Crystal & System & Functional & Nearest Rh neighbour distance from the Zr solute [Å] & Bader charge of the Zr solute [e] & V$_{Vor}$(Zr solute) [Å3] \\
\hline
Zr-doped Σ11 (113)[1-10] symmetric tilt grain boundary in fcc Rh & most stable site, one solute atom per 0.84 nm² & DFT-r2SCAN & 2.71 & 1.75 & 15.1 \\